Simulation summary

Within HSE06, TmBi2O4Br (P4/mmm) (biaxially strained by +1.5% in the (001) plane, cell otherwise fixed) is found to have a total magnetic moment per atom of 0.25 μ_B/atom. Within PET-OMat-S (machine-learned potential), Sn7Ge3PbSi (P3m1) (at a pressure of 3 GPa) is found to have a volume of 30.4 Å^3/atom.